According to PBEsol ΔSCF on r2SCAN+rVV10 geometries, a surface Hf atom (bonded to 7 O and H; 2.0 Å below the adsorbate-free surface's top heavy atom) beside intact adsorbed SiH3(NMe2) on hydroxylated monoclinic HfO2(-111), with 2.3 terminal OH and 2.3 bridging OH per nm² (coverage 0.76 per nm²) (remark: its lab check passed, but had no case like this; less sure for a transition metal in a compound) has a Hf 4f7/2 relative binding energy (substrate line set to zero) of 0.09 eV.